{"compound": "ZrO₂ in non-crystalline form", "system": "reaction Zr-O + NH3 → Zr-NH2 + H-O of one molecule with one Zr-O bond, at the TS geometry, for one 2.02 Å bond chosen as representative, with 7 O around the Zr under attack and 3 Zr around the leaving O, at 107° and 145° to the bond", "method": "r2SCAN+rVV10", "remark": "a learned potential made the glass; other bonds change too; the attacked bond doesn't fully break", "distance between the attacked Zr and the leaving O [Å]": 2.12, "distance between the attacked Zr and the N of the molecule [Å]": 2.45, "distance between the N of the molecule and the transferred H [Å]": 1.51, "r(leaving O···transferred H) [Å]": 1.03}